{"formula": "Fe₅Ge", "sg": "P3̄m1", "case": "(112̄0) face, film 8.0 angstroms in thickness", "xc": "PBEsol", "density of states within about 0.2 eV of the Fermi energy [states/eV per atom]": 0.965, "spin polarization around the Fermi energy [%]": -26.33, "largest atomic spin magnetic moment [Bohr magnetons]": 2.546}
{"formula": "Cu₂MgSr", "sg": "P6₃/mmc", "case": "neutral carbon in an interstitial position, 32-atom supercell", "xc": "PBEsol", "density of states within about 0.4 eV of the Fermi energy [states/eV per atom]": 0.466}
{"formula": "Ir₈Pt", "sg": "I4/mmm", "case": "(101) face, film 13.9 angstroms in thickness", "xc": "PBEsol", "electron work function [eV]": 5.4}
{"formula": "MnRh₃Ti₄", "sg": "P4/mmm", "xc": "PBEsol", "remark": "doubtful: the cells may differ in a second way, such as a distortion that only some of them made, so their differences needn't come from the stated change", "density of states within about 0.4 eV of the Fermi energy [states/eV per atom]": 0.849}